Within HSE06, CuGeF6 (#2) is found to have a calculated band gap of 4.76 eV.

TbRhSn (#189) was studied in r2SCAN, where its reflectance (450 nm) equals 48 %, its reflectance (550 nm) equals 48 %, its reflectance (633 nm) equals 47 % and its reflectance (650 nm) equals 46 %.